Calculated properties

We ran DFT-PBE on ZrNbO₄ (No. 115) and found that its DOS within ~0.2 eV of EF is 0.653 states/eV per atom.